According to r2SCAN meta-GGA, a neutral Zn-on-In antisite (site 1 of 2) in ZnIn2SnO6 (R3) (40-atom cell, from the pure elements) has a formation energy E_f of 2.72 eV.